With r2SCAN+D3(BJ), we obtain for trigonal TiSb₂O₆F₂ in P3̄m1, No. 164 (remark: doubtful) a m_e* of 0.46 m₀.

Calculations on ScHfNO2 in Imma (at 2.5 GPa) with DFT (PBEsol) yield a m_e* of 0.30 m₀.

With AM05, we obtain for monoclinic TaRbP₂O₈ in C2/m, No. 12 (uniaxial strain ∥ [001]: +0.5%) (remark: doubtful) a m_e* of 1.07 m₀.

Calculations on orthorhombic aluminum arsenate in C222₁, No. 20 (biaxially strained by -2% in the (001) plane) with DFT (PBEsol) yield a m_e* of 0.54 m₀.

Calculations on triclinic C₈Br₈O₂Te₂ in P1̄, No. 2 with TM yield a m_e* of 8.90 m₀.

With SCAN, we obtain for In3Al2PSb4 in C2 (+1.5% biaxial strain in the (001) plane) a m_e* of 0.04 m₀.

With DFT-LDA, we obtain for Ag3HfF7 in R3m a m_e* of 0.58 m₀.

With r2SCAN+D3(BJ), we obtain for triclinic C₁₂H₁₄Cl₄N₄O₂Pt in P1̄, No. 2 (external pressure of 1.5 GPa) (remark: doubtful) a m_e* of 3.19 m₀.

With HSE06 hybrid DFT, we obtain for trigonal Cd₂SrN₂ in P3̄m1, No. 164 a m_e* of 0.08 m₀.

Calculations on tetragonal WMoPb₂O₈ in I4̄, No. 82 with TPSS yield a m_e* of 1.09 m₀.

Calculations on β-Ge3N4 in P63/m (+3.6% shear strain between [1-100] and [11-20]) with HSE06 hybrid DFT yield a m_e* of 0.27 m₀.

Calculations on monoclinic C₆H₄Br₂O₂Se in Pc, No. 7 (external pressure of 1 GPa) with DFT-LDA (remark: doubtful) yield a m_e* of 1.04 m₀.

With SCAN, we obtain for orthorhombic MoBiN₃ in Ama2, No. 40 (uniaxial strain ∥ [100]: +2%) a m_e* of 0.37 m₀.

With r2SCAN meta-GGA, we obtain for tetragonal Sc₂BeSiN₄ in I4̄2m, No. 121 (cell parameters taken from BeAl₂SiN₄) a m_e* of 0.44 m₀.

Calculations on monoclinic HfLi₂Na₂S₂O₂ in C2/m, No. 12 with WC yield a m_e* of 0.56 m₀.

With mBEEF, we obtain for orthorhombic CsAsS₃ in Immm, No. 71 a m_e* of 1.81 m₀.